DFT results

Compound & Symmetry & System & Method & Remark & Result \\
\hline
3C-SiC (F-43m) with In on 3.7% of the C sites (1.8×10²¹ cm⁻³) & - & periodic array of neutral dopants, at the undoped r2SCAN lattice, no spin-orbit coupling & HSE06 on r2SCAN geometries & not checked against measurements; dopant states pin the Fermi level, so the carrier count is an estimate & dopant scattering potential for electrons (rms matrix element times cell volume, between states 0.96 Å⁻¹ apart and 0.89 eV from the band edge) 140 eV Å³ \\
HfSiO4 & I41/amd & Pt on Hf's site & hybrid DFT (HSE06) & - & distance from the Pt atom to its nearest neighbour, O (charge -1) 2.03 Å; displacement of the Pt atom from the lattice site (charge -1) 0.39 Å; distance from the Pt atom to its nearest neighbour, O (charge -2) 2.09 Å; displacement of the Pt atom from the lattice site (charge -2) 0.00 Å; distance from the Pt atom to its nearest neighbour, O (charge -4) 1.94 Å; displacement of the Pt atom from the lattice site (charge -4) 1.52 Å \\
amorphous In-Ga-Zn oxide (In:Ga:Zn = 2:1:2) & - & Zn atom (bonded to 5 O at 2.01 to 2.16 Å), defect-free, quenched sample 5 & HSE06 on r2SCAN geometries & such values missed their lab check; a learned potential made the glass & quadrupole coupling C_Q of ⁶⁷Zn 16.9 MHz \\
HfO$_{2}$ + 6.25 at.% Y (cation basis), orthorhombic Pbca, antipolar, with 1.56% of O sites empty to balance the dopant charge & - & coherent with the (001) plane of the polar phase at -1% biaxial strain, in its own most stable orientation, one SQS supercell (Hf$_{30}$Y$_{2}$O$_{63}$) & DFT (r2SCAN) & not checked against measurements & shortest edge of the pseudocubic cell 4.995 Å; middle edge of the pseudocubic cell 5.113 Å; longest edge of the pseudocubic cell 5.208 Å \\
2 Ni(CH$_{2}$CHCH$_{2}$)$_{2}$ + 3 SiH$_{2}$Cl$_{2}$ → Ni$_{2}$Si + 2 SiHCl$_{3}$ + 4 CH$_{3}$CHCH$_{2}$ (Ni$_{2}$Si solid, all other species gaseous) & - & - & ωB97M(2) with measured sublimation enthalpies and rev-vdW-DF2's formation energy of the solid & the same calculation in ωB97M-V missed its lab check & reaction enthalpy at 298 K -2.89 eV \\
ordered Ga$_{0.875}$Al$_{0.125}$As & F$\bar{4}$3m & Sr$_\text{Ga}$, ordered alloy, 24g site, 4 As neighbours at a mean 2.46 Å & hybrid DFT (HSE06) & may be too deep; not checked against measurements & zero phonon line (electron capture at charge 0) 1.08 eV \\
aminated monoclinic HfO$_{2}$(001) with 3.8 bridging NH$_{2}$ and 3.8 bridging OH per nm² & - & band of the symmetric N-H stretch of NH2 bonded to two Hf (one mode per cell) at the reacting site before the step N-H* + SiMe3(NMe2) → N-SiMe3* + HNMe2, cell covering 1.1 square nanometres & rev-vdW-DF2 & not checked against measurements & infrared intensity (per cell, field normal to the surface) 1.4 km/mol \\
amorphous GeO$_{2}$ network & - & reaction Ge-O + HBr → Ge-Br + H-O of one molecule with one Ge-O bond, attack on the Ge of an GeO4 unit at one 1.75 Å bond chosen for a low saddle point, leaving O shared by 2 Ge with a bridging angle of 127° & r2SCAN on r2SCAN+rVV10 geometries & the same calculation in r2SCAN+rVV10 missed its lab check on reaction energies; a learned potential made the glass & reaction energy (from the free gas and the empty glass, negative if favourable) -0.60 eV \\
homogeneous gas-phase step Rh(Me-amd)(CO)$_{2}$ + O ⟶ Rh(CH$_{3}$NC(CH$_{2}$)NCH$_{3}$)(CO)$_{2}$ + OH, with Me-amd = N,N'-dimethylacetamidinate & - & Me-amd: N,N'-dimethylacetamidinate & ωB97M-V//ωB97X-D3(BJ) & this method missed its lab check on transition metals' reaction enthalpies & reaction enthalpy at 298 K -25.3 kJ/mol; Gibbs energy of reaction at 100 °C and 1 bar -33.4 kJ/mol; Gibbs energy of reaction at 200 °C and 1 bar -36.2 kJ/mol; Gibbs energy of reaction at 300 °C and 1 bar -39.2 kJ/mol; Gibbs energy of reaction at 400 °C and 1 bar -42.4 kJ/mol \\
normal Hf-O bond in the near-interface region of HfO$_{2}$ on Ge(001) & - & 1.8 Å into the amorphous HfO2 from interface 1, the upper (001) face of Ge against HfO2, total charge 0, reaction: among the atoms of Hf-O + HF, a step that breaks O-Hf, O-Hf, O-Hf, O-Hf, Hf-O and O-H and forms O-Hf and O-H & DFT (r2SCAN) & one path at one site in one model; not checked against measurements & energy of the initial state relative to the neutral site alone and HF in the gas -1.64 eV; energy of the final state relative to the neutral site alone and HF in the gas -2.21 eV \\
gaseous Hf(GeH3)(NMe2)3 & - & name: tris(dimethylamido)(germyl)hafnium & PBE0-D3(BJ)//ωB97X-D3(BJ) & not checked against measurements; the ion is at best metastable; a dipole-bound anion wouldn't show in this basis & adiabatic electron affinity -0.14 eV \\
HCHO adsorbed on Mo(110) precovered with 2.3 (Cp) per nm² & - & 1.75 nm² cell & RPBE//rev-vdW-DF2 & the same calculation in rev-vdW-DF2 missed its lab check on clean surfaces & adsorption energy (negative if bound) -1.33 eV \\